Calculated properties

Formula	Space group	Method	Result
V2WMo3	Cmmm	r2SCAN meta-GGA	nearest neighbours (V–Mo) 2.66 Å; nearest neighbours (W–Mo) 2.68 Å
Li4DyHo3S8	R-3m	r2SCAN meta-GGA	nearest neighbours (Ho–S) 2.72 Å; nearest neighbours (Li–S) 2.72 Å; nearest neighbours (Dy–S) 2.73 Å
EuFeTeO6	P-31c	r2SCAN+U	nearest neighbours (Te–O) 1.93 Å; nearest neighbours (Fe–O) 2.02 Å; nearest neighbours (Eu–O) 2.37 Å
La5AsS5	C2/m	r2SCAN+rVV10	nearest neighbours (La–S) 2.87 Å; nearest neighbours (La–As) 2.95 Å
RhPTe	P21/c	r2SCAN meta-GGA	nearest neighbours (Rh–P) 2.34 Å; nearest neighbours (P–Te) 2.55 Å
LaNiGe	I41md	r2SCAN meta-GGA	nearest neighbours (Ni–Ge) 2.40 Å; nearest neighbours (La–Ni) 3.12 Å
RbAgOsBr6	C2	r2SCAN+rVV10	nearest neighbours (Os–Br) 2.48 Å; nearest neighbours (Ag–Br) 2.79 Å; nearest neighbours (Rb–Br) 3.32 Å
SrAgSn	Imm2	r2SCAN meta-GGA	nearest neighbours (Ag–Sn) 2.86 Å; nearest neighbours (Sr–Ag) 3.37 Å; nearest neighbours (Sr–Sn) 3.38 Å